Calculated properties

Calculations on Be_Hf in monoclinic hafnium dioxide (charge 0, atom: Hf with 7 O at 2.03 to 2.27 Å and 1 Be at 2.78 Å, 2.8 Å from the defect) with r²SCAN (remark: metastable, as the same atoms form a lower defect) yield a Bader charge of Hf (ground state) of 2.64 e and a change in the Bader charge of Hf (from the perfect crystal) of -0.01 e.